Simulation summary

[r2SCAN] Al-site Ni at the symmetric tilt grain boundary with (101) boundary plane and [010] tilt axis in θ-CuAl₂, solute on the roomiest Al site, 0.92 nm² of boundary per solute atom (remark: not checked against measurements; a lower structure of the clean boundary exists; the solute relaxes over 1 Å off that site): segregation energy from a substitutional site in bulk CuAl2 (negative if bound) = -0.14 eV